Crystal, Space group, experiment, Method, Theoretical VBM–CBM gap [eV]
V2MoIn, Fm-3m, -, r2SCAN meta-GGA, 0.00
PdIn2GeTe5, P31m, -, r2SCAN+rVV10, 0.00
RhOF, Pmn21, -, r2SCAN+U, 0.69
WReN2, P63/mmc, -, HSE06 hybrid DFT, 0.00
Rb7Li5Cd3Mn2Fe2Se14, C2, -, HSE06 hybrid DFT, 2.39
CdTe, P6422, CdTe (F-43m): band gap = 1.44 eV (298 K), r2SCAN+rVV10, 0.64
Fe4Rh2O9, P-3c1, -, HSE06 hybrid DFT, 2.19
K4CdSF4, I4/mmm, -, GW (G0W0 from HSE06), 1.89
Ba2V3(PF6)F18, R3m, -, HSE06 hybrid DFT, 4.81
LaGaTcO5, Pbam, -, HSE06 hybrid DFT, 3.20
Zn2GaO2(AsO4), P21/m, -, r2SCAN+rVV10, 2.31
Cu3VO5, P2/c, -, r2SCAN+U, 0.41
Cu4ZrO4, P-1, -, r2SCAN meta-GGA, 0.00
LaAu2InO4, P-1, -, r2SCAN meta-GGA, 0.00
Mn5Al2Si3, P21, -, r2SCAN meta-GGA, 0.00
witherite (BaCO3), Pnma, -, r2SCAN meta-GGA, 5.30